HSE03 predicts that BaO5SiSr2 [Fmmm] (remark: doubtful: it includes the strain energy of another functional's geometry) has an enthalpy of mixing ΔH_mix from the I4/mcm end members Ba3SiO5 and Sr3SiO5 of 41.92 meV atom⁻¹. HSE06 gives Ba2O5SiSr [I4/mcm] (remark: doubtful: it includes the strain energy of another functional's geometry) an enthalpy of mixing ΔH_mix from the I4/mcm end members Ba3SiO5 and Sr3SiO5 of 56.99 meV atom⁻¹.